Calculated properties

Task: estimate the PBEsol result for SrAg2Te2 (space group I4/mmm).
Answer: single-crystal elastic constant C13 34.11 GPa, single-crystal elastic constant C33 95.19 GPa, single-crystal elastic constant C44 8.50 GPa, ν$_{H}$ 0.358, longitudinal sound speed in the polycrystalline material 3.179 km/s and transverse acoustic velocity v$_{T}$ in polycrystalline form 1.497 km/s

Task: estimate the PBEsol result for NaTlI2 (space group R3m).
Answer: single-crystal elastic constant C13 13.33 GPa, single-crystal elastic constant C33 38.52 GPa, single-crystal elastic constant C44 4.94 GPa, ν$_{H}$ 0.352, longitudinal sound speed in the polycrystalline material 2.111 km/s and transverse acoustic velocity v$_{T}$ in polycrystalline form 1.008 km/s

Task: estimate the PBEsol result for Cd4BeSeTe4 (space group I-4m2).
Answer: single-crystal elastic constant C13 39.62 GPa, single-crystal elastic constant C33 63.71 GPa, single-crystal elastic constant C44 21.88 GPa, ν$_{H}$ 0.339, longitudinal sound speed in the polycrystalline material 3.458 km/s and transverse acoustic velocity v$_{T}$ in polycrystalline form 1.707 km/s

Q: What does r2SCAN give for Lu1 O8 V2 Y1 (space group No. 82)?
A: The single-crystal elastic constant C13 is 105.9 GPa, the single-crystal elastic constant C33 is 230.4 GPa, the single-crystal elastic constant C44 is 61.69 GPa, the ν$_{H}$ is 0.319, the longitudinal sound speed in the polycrystalline material is 6.483 km/s and the transverse acoustic velocity v$_{T}$ in polycrystalline form is 3.340 km/s.

Q: What does PBEsol give for Mg1 Pb1 Se1 Te1 (space group No. 160)?
A: The single-crystal elastic constant C13 is 38.64 GPa, the single-crystal elastic constant C33 is 79.58 GPa, the single-crystal elastic constant C44 is 33.27 GPa, the ν$_{H}$ is 0.284, the longitudinal sound speed in the polycrystalline material is 3.583 km/s and the transverse acoustic velocity v$_{T}$ in polycrystalline form is 1.969 km/s.

Q: What does PBEsol give for Ba1 Ca1 Li2 P2 (space group No. 164)?
A: The single-crystal elastic constant C13 is 28.08 GPa, the single-crystal elastic constant C33 is 73.65 GPa, the single-crystal elastic constant C44 is 37.64 GPa, the ν$_{H}$ is 0.203, the longitudinal sound speed in the polycrystalline material is 5.416 km/s and the transverse acoustic velocity v$_{T}$ in polycrystalline form is 3.307 km/s.

Task: estimate the PBEsol result for Ag1 As1 Te2 Y2 (space group No. 119).
Answer: single-crystal elastic constant C13 41.91 GPa, single-crystal elastic constant C33 44.81 GPa, single-crystal elastic constant C44 3.16 GPa, ν$_{H}$ 0.455, longitudinal sound speed in the polycrystalline material 3.184 km/s and transverse acoustic velocity v$_{T}$ in polycrystalline form 0.917 km/s

Q: What does PBEsol give for Al2 Se4 Te1 (space group No. 87)?
A: The single-crystal elastic constant C13 is 12.22 GPa, the single-crystal elastic constant C33 is 89.13 GPa, the single-crystal elastic constant C44 is 19.69 GPa, the ν$_{H}$ is 0.149, the longitudinal sound speed in the polycrystalline material is 3.368 km/s and the transverse acoustic velocity v$_{T}$ in polycrystalline form is 2.163 km/s.

Q: What does vdW-DF3-opt2 give for Sc2O2Se (space group P-3m1)?
A: The single-crystal elastic constant C13 is 86.98 GPa, the single-crystal elastic constant C33 is 233.3 GPa, the single-crystal elastic constant C44 is 89.32 GPa, the ν$_{H}$ is 0.268, the longitudinal sound speed in the polycrystalline material is 7.047 km/s and the transverse acoustic velocity v$_{T}$ in polycrystalline form is 3.970 km/s.

Task: estimate the LDA result for Nb2 V1 (space group No. 139).
Answer: single-crystal elastic constant C13 154.5 GPa, single-crystal elastic constant C33 269.7 GPa, single-crystal elastic constant C44 4.64 GPa and ν$_{H}$ 0.463

Q: What does PBEsol give for Mg3 Se4 Zn1 (space group No. 166)?
A: The single-crystal elastic constant C13 is 39.72 GPa, the single-crystal elastic constant C33 is 127.8 GPa, the single-crystal elastic constant C44 is 40.67 GPa, the ν$_{H}$ is 0.252, the longitudinal sound speed in the polycrystalline material is 5.095 km/s and the transverse acoustic velocity v$_{T}$ in polycrystalline form is 2.934 km/s.

Task: estimate the HSE06 result for Ir1 Ru1 W2 (space group No. 139).
Answer: single-crystal elastic constant C13 246.9 GPa, single-crystal elastic constant C33 600.0 GPa, single-crystal elastic constant C44 216.9 GPa, ν$_{H}$ 0.284, longitudinal sound speed in the polycrystalline material 5.655 km/s and transverse acoustic velocity v$_{T}$ in polycrystalline form 3.107 km/s

Task: estimate the rVV10 result for PbZnSe2 (space group R3m).
Answer: single-crystal elastic constant C13 23.35 GPa, single-crystal elastic constant C33 73.39 GPa, single-crystal elastic constant C44 9.50 GPa and ν$_{H}$ 0.340

Task: estimate the HSE06 result for Ag1 Cu2 Ir1 (space group No. 123).
Answer: single-crystal elastic constant C13 133.1 GPa, single-crystal elastic constant C33 164.2 GPa, single-crystal elastic constant C44 75.65 GPa, ν$_{H}$ 0.362, longitudinal sound speed in the polycrystalline material 4.122 km/s and transverse acoustic velocity v$_{T}$ in polycrystalline form 1.917 km/s

Task: estimate the LDA result for K2 P2 Pb1 Sn1 (space group No. 156).
Answer: single-crystal elastic constant C13 17.75 GPa, single-crystal elastic constant C33 46.28 GPa, single-crystal elastic constant C44 18.92 GPa, ν$_{H}$ 0.236, longitudinal sound speed in the polycrystalline material 3.622 km/s and transverse acoustic velocity v$_{T}$ in polycrystalline form 2.129 km/s

Q: What does PBEsol give for Cd1 Mg1 O4 Zn2 (space group No. 111)?
A: The single-crystal elastic constant C13 is 115.7 GPa, the single-crystal elastic constant C33 is 146.2 GPa, the single-crystal elastic constant C44 is 50.41 GPa, the ν$_{H}$ is 0.382, the longitudinal sound speed in the polycrystalline material is 5.622 km/s and the transverse acoustic velocity v$_{T}$ in polycrystalline form is 2.457 km/s.

Task: estimate the PBEsol result for Na1 Rh1 S2 (space group No. 166).
Answer: single-crystal elastic constant C13 44.53 GPa, single-crystal elastic constant C33 79.09 GPa, single-crystal elastic constant C44 29.14 GPa, ν$_{H}$ 0.286, longitudinal sound speed in the polycrystalline material 5.151 km/s and transverse acoustic velocity v$_{T}$ in polycrystalline form 2.821 km/s

Task: estimate the PBEsol result for Ba3 La4 O9 (space group No. 155).
Answer: single-crystal elastic constant C13 60.62 GPa, single-crystal elastic constant C33 154.0 GPa, single-crystal elastic constant C44 24.33 GPa, ν$_{H}$ 0.353, longitudinal sound speed in the polycrystalline material 4.805 km/s and transverse acoustic velocity v$_{T}$ in polycrystalline form 2.293 km/s

Task: estimate the PBEsol result for Ga6 N5 P1 (space group No. 157).
Answer: single-crystal elastic constant C13 79.16 GPa, single-crystal elastic constant C33 333.6 GPa, single-crystal elastic constant C44 77.09 GPa, ν$_{H}$ 0.261, empirical-model Hv 13.79 GPa and longitudinal sound speed in the polycrystalline material 7.031 km/s

Q: What does PBEsol give for Ni5Ag (space group P4/mmm)?
A: The single-crystal elastic constant C13 is 167.1 GPa, the single-crystal elastic constant C33 is 243.9 GPa, the single-crystal elastic constant C44 is 110.1 GPa, the maximum spin magnetic moment on a single atom is 0.674 μB, the ν$_{H}$ is 0.321 and the longitudinal sound speed in the polycrystalline material is 5.622 km/s.

Task: estimate the PBEsol result for Ba2 Cl1 Ga1 O3 (space group No. 129).
Answer: single-crystal elastic constant C13 41.06 GPa, single-crystal elastic constant C33 81.22 GPa, single-crystal elastic constant C44 33.44 GPa, ν$_{H}$ 0.274, longitudinal sound speed in the polycrystalline material 4.502 km/s and transverse acoustic velocity v$_{T}$ in polycrystalline form 2.513 km/s

Q: What does PBEsol give for Cu1 Y1 Zr2 (space group No. 99)?
A: The single-crystal elastic constant C13 is 64.18 GPa, the single-crystal elastic constant C33 is 111.8 GPa, the single-crystal elastic constant C44 is 51.52 GPa, the intraband plasma frequency ω$_{p}$ (isotropic average) is 3.430 eV, the in-plane Drude plasma frequency is 3.711 eV and the bulk resistivity × MFP, directional mean is 12.87 10⁻¹⁶ Ω m².

Q: What does LDA give for Br1 In1 O4 Sb2 (space group No. 123)?
A: The single-crystal elastic constant C13 is 45.01 GPa, the single-crystal elastic constant C33 is 98.69 GPa, the single-crystal elastic constant C44 is 33.32 GPa, the ν$_{H}$ is 0.281, the longitudinal sound speed in the polycrystalline material is 4.757 km/s and the transverse acoustic velocity v$_{T}$ in polycrystalline form is 2.624 km/s.

Task: estimate the PBEsol result for ScMnPb (space group P63/mmc).
Answer: single-crystal elastic constant C13 32.28 GPa, single-crystal elastic constant C33 132.7 GPa, single-crystal elastic constant C44 46.22 GPa, maximum zone-centre phonon frequency ω$_{max}$ of the modelled cell 224.3 cm-1, maximum spin magnetic moment on a single atom 3.158 μB and ΔE$_{mix}$ vs. P63/mmc Sc$_{2}$Pb and P63/mmc Mn$_{2}$Pb -138.2 meV/atom